First-principles data

When V_O near the a-HfO₂/a-InGa₃Zn₂O₈ interface (within a-HfO₂, 5.8 Å beyond interface 1, first shell of 4 Hf) is calculated with TASK (remark: one site in one model; shallow levels aren't counted; a lower structure may be missing), the thermodynamically stable charge state for all Fermi levels in the gap of amorphous InGa₃Zn₂O₈ is 2 e.
We ran r²SCAN+rVV10//rev-vdW-DF2 on the reaction CH2CHCCH* → CH2CHCC* + H* on Mo(321) (remark: the same calculation in rev-vdW-DF2 missed its lab check) and found that its activation energy from the adsorbed reactant is 0.87 eV and its energy of the activated complex relative to the reactant in the gas phase is -4.60 eV.
When the Sn_In–V_In center in InGaZnO₄ (IGZO) in P2/m (ordered rows of Ga and Zn, defect charge -1, electron spin 1/2, sites: In (6 O neighbours, avg. 2.19 Å) and In (6 O neighbours, avg. 2.19 Å), symmetry ≈ C1) is calculated with DD-PBE0 on HSE06 geometries, the sum of Ga atomic spin populations is 0.00 electrons, the sum of In atomic spin populations is -0.01 electrons, the sum of O atomic spin populations is 1.00 electrons, the sum of Sn atomic spin populations is 0.00 electrons and the sum of Zn atomic spin populations is 0.01 electrons.
We ran PBEsol on r²SCAN+rVV10 geometries on the 8-formula-unit CaTiO₃ perovskite supercell with 6 Hf substituted for Ti (single SQS, zero stress, space group P1, pseudocubic axes with a ≤ b ≤ c) (remark: not checked against measurements) and found that its mean Z*_aa(Ti) is 5.81 e, its site-averaged b-axis Born effective charge of titanium is 5.81 e, its average Born effective charge of Ti along the c axis is 5.51 e, its mean Z*_aa(O) is -2.72 e, its site-averaged b-axis Born effective charge of oxygen is -2.76 e and its average Born effective charge of O along the c axis is -2.69 e.
When a two-atom system of uncharged As and Rh in free space (lowest-energy electronic solution found, head-on encounter, energy as E_CM) is calculated with scalar-relativistic MP2 (remark: not checked against measurements; far from CCSD(T), as second order isn't enough), the minimum interatomic separation R_min in a collision at 1 eV is 1.659 Å, the minimum interatomic separation R_min in a collision at 3 eV is 1.610 Å and the minimum interatomic separation R_min in a collision at 10 eV is 1.496 Å.
When cyclo[C(CH₃)(SiI)CHCHCHCH](ad) → CH3C5H4(ad) + SiI(ad) on PtSi(011) (Si-terminated, axes b < a < c) is calculated with optB88-vdW//rev-vdW-DF2 (remark: the same calculation in rev-vdW-DF2 missed its lab check; the saddle is mainly another motion than the bond's breaking; further bonds break past the saddle), the activation energy from the adsorbed reactant is 0.84 eV.
When the gas-phase ion-pair formation e⁻ + SeCl(SMe) → Se(SMe)⁺ + Cl⁻ + e⁻ is calculated with B2GP-PLYP-D3(BJ)//ωB97X-D3(BJ) (remark: not checked against measurements), the thermochemical threshold at 0 K is 7.23 eV.
When the etch step HF(g) → F (on 1 Al) + H (on 1 O) (HF splitting its H-F bond, starting over Al and O) on clean amorphous Al₂O₃ surface (in-plane supercell area: 1.11 nm2) is calculated with ωB97M-V//r²SCAN+rVV10 (remark: not checked against measurements; one patch of a glass that a learned potential made), the adsorption energy before reaction (negative if bound) is -0.92 eV and the reaction energy ΔE_r from the isolated reactants to the product is -2.53 eV.